Calculated properties

| compound | case | theory | remark | log10 of the Ru(0001)/SiO₂ uptake rate ratio at 150 °C | log10 of the Ru(0001)/SiO₂ uptake rate ratio at 250 °C | log10 of the Ru(0001)/SiO₂ uptake rate ratio at 350 °C |
|---|---|---|---|---|---|---|
| pristine Ru(0001) compared to a-SiO₂ with a surface OH density of 4.1 per nm² | initial uptake of bis(cyclopentadienyl)ruthenium after the inhibitor acetylacetone (enol) (100 Pa; a full layer wherever it stays), precursor gas at 10 Pa | transition-state theory on rev-vdW-DF2//r2SCAN+rVV10 (no better than guessing on published processes) | this method missed its lab check on sticking probabilities; first steps on ideal surfaces, not a film's selectivity; one patch of a glass that a learned potential made; the slab has a lower form; this approach missed its lab check on selectivity; uptake on Ru(0001) may be too high | 6.2 | 4.1 | 2.7 |